At the transition-state theory on HSE06-D3(BJ)//r2SCAN+rVV10 level, the reaction OH* + PhPO3H2 → C6H6O3P* + H2O (PhPO3H2 = phenylphosphonic acid) on amorphous SiO₂ with a methylated surface, used as a model of SiOCH, having 2.8 Si-CH₃ and 1.4 OH per square nanometer (1.45 nm² supercell, gas pressure 10 Pa) (remark: not checked against measurements; one patch of a glass that a learned potential made; the slab may have a lower form) shows an activation energy from the local Arrhenius slope for gaseous product desorption at 250 °C of 0.34 eV and a log10 of the rate coefficient for desorption of the gaseous product in s⁻¹ at 250 °C of 11.9.